Sb₃Te₂S (No. 164) / HISS (remark: doubtful: the k-points may have missed a band edge, or a crossing of bands) / calculated occupied-unoccupied gap 0.144 eV
PdTeI₂, point defect S_I (2-fold site) in a sheet, dopant: S, 6.25% / rSCAN (remark: doubtful) / workfunction 6.1 eV
(112̄0)-oriented hcp Sn surface, 10.1 Å thin film / vdW-DF2 (remark: doubtful: it includes the strain energy of another functional's geometry) / specific surface energy 0.4 J/m^2 [experiment: Sn (I41/amd): mean surface energy = 0.673 J/m² (at melting point, in vacuum, zero creep)]
In₄TeS₃ (No. 42) / r2SCAN-L (remark: doubtful: the cell and its end members may not have kept one structure) / E_mix (ref. InTe and InS, both I4/mcm) 23.71 meV/atom
In₄Sn₅ (No. 139), point defect Ga_Sn (next to 8 In and 4 Sn), 1-in-15 replacement / r2SCAN+rVV10 (remark: doubtful) / average DOS within approximately ±0.4 eV of the Fermi level 0.439 states/eV per atom
BaHOCl (No. 62), point defect V_Cl⁰, supercell of 32 atoms / HSE06 / calculated widest band gap in the vicinity of the Fermi level 4.513 eV / calculated occupied-unoccupied gap 1.060 eV / net magnetic moment of the simulation cell (spin only) 1 Bohr magnetons / largest local magnetic moment (spin contribution) 0.024 Bohr magnetons
GaAl₆PAs₆ (No. 160), point defect As_Al⁰ (site 3 of 6), supercell of 42 atoms / GW (G0W0 from PBE) / calculated widest band gap in the vicinity of the Fermi level 0.626 eV / calculated occupied-unoccupied gap 0.600 eV
BaAgGa3 (I4mm) / PET-OMat-S (machine-learned potential) / K0 43 GPa
Pb₄O₇Br (No. 12), two widely spaced dopants / SOGGA11 (remark: doubtful: it includes the strain energy of another functional's geometry) / pair interaction energy (negative = attractive) -1.965 eV
(0001)-oriented RhNi₃ surface (No. 194), 4.1 Å thin film / PBEsol+DMFT / maximum long-time d-shell magnetic moment in the paramagnetic phase 0.450 Bohr magnetons / maximum instantaneous local moment of a d shell 1.235 Bohr magnetons / mass enhancement m*/m 2.322
NaAg₃ZrS₄ (No. 215) / PBEsol / harmonic average of the effective mass of holes over crystal directions 0.714 m_e / G_VRH 14.57 GPa / polycrystalline Young's modulus (Hill) 38.94 GPa / single-crystal elastic constant C11 72.23 GPa / single-crystal elastic constant C12 23.34 GPa / single-crystal elastic constant C44 10.16 GPa
(101̄0)-oriented La₃Pt₂In₃ surface (No. 189), 20.2 Å thin film / optPBE-vdW (remark: doubtful) / average DOS within approximately ±0.2 eV of the Fermi level 0.737 states/eV per atom
Mg₃Pt₂PdGa₃ (No. 157) / r2SCAN / length of lattice vector a 6.947 Å / lattice parameter c 3.601 Å
Sc2Pd2Sn (P4/mbm) / PBEsol / E_f -0.9 eV per atom
Ni₃GeTe₂ (No. 194), two-dimensional (2D) nanosheet, number of layers: 1 / HSE06+D3(BJ) / calculated E_gap 0.0 eV
(100)-oriented SrCd₂Ge₂ surface (No. 139), 4.5 Å thin film / PBEsol / average DOS within approximately ±0.2 eV of the Fermi level 0.416 states/eV per atom
(110)-oriented Sc₂Ag₂Al surface (No. 65), 8.4 Å thin film / OFR2 / workfunction 3.3 eV
W2Pt3Pd (Pmm2) / PBEsol / Debye temperature derived from elastic moduli 370.4 K
pyrochlore La₂Zr₂O₇, point defect Eu_La, 1-in-8 replacement / DD-r2SCANH / calculated occupied-unoccupied gap 4.138 eV / net magnetic moment of the simulation cell (spin only) 6 Bohr magnetons / largest local magnetic moment (spin contribution) 5.982 Bohr magnetons
FeCo₂NiPd (No. 2) / PET-OMat-S (machine-learned potential) / K0 156 GPa
(001)-oriented CaIrP surface (No. 198), 6.1 Å thin film / HSE12s / workfunction 3.7 eV
Ti₂AgCu₃ (No. 156), point defect Zn_Ag, 1-in-9 replacement / r2SCAN / substitution energy E_sub -0.6 eV
Sc₃SiC (No. 221), point defect Sn_Si, 1-in-8 replacement / r2SCAN / average DOS within approximately ±0.4 eV of the Fermi level 0.420 states/eV per atom
Au₂Ag (No. 141), point defect V_Ag⁰, Au-rich environment, 24 atoms per supercell / PBEsol / E_f 0.7 eV
Si (P2221), As substituting for Si (site 7 of 7), 1 in 36 / HSE06 / calculated widest band gap in the vicinity of the Fermi level 1.403 eV / calculated occupied-unoccupied gap 0.000 eV [experiment: undoped Si (adamantine, Fd-3m): band gap = 1.12 eV (300 K)]
Zn5Cd3Te8 (P1) / optB88-vdW (remark: doubtful: it includes the strain energy of another functional's geometry) / E_mix (ref. ZnTe and CdTe, both I4/m) 4.531 meV/atom
Y4Ir4Ga (C2/m), neutral Y vacancy (7-fold site), 27-atom cell, from the pure elements / HSE06 (remark: doubtful: it includes the strain energy of another functional's geometry) / E_f 4.0 eV
Ti₁₁Sb₅ (No. 5), point defect Nᵢ⁰, supercell of 32 atoms / HSE06 / average DOS within approximately ±0.4 eV of the Fermi level 0.565 states/eV per atom
chalcopyrite CuInSe₂ (No. 122), point defect Rh_In, 1-in-8 replacement / BEEF-vdW (remark: doubtful: it includes the strain energy of another functional's geometry) / substitution energy E_sub 1.8 eV
rutile VO₂ (No. 136), point defect Mo_V, 1-in-8 replacement / HSE06 / net magnetic moment of the simulation cell (spin only) 9 Bohr magnetons / largest local magnetic moment (spin contribution) 1.478 Bohr magnetons
SnGe₆ (No. 166), point defect Ge_Sn⁰, supercell of 42 atoms / LDA / average DOS within approximately ±0.4 eV of the Fermi level 0.059 states/eV per atom
Ba₄N₂HBr (No. 166), point defect V_Ba⁰ (3-fold site), 32-atom cell, chemical potentials of the pure elements / PBEsol / E_f 4.0 eV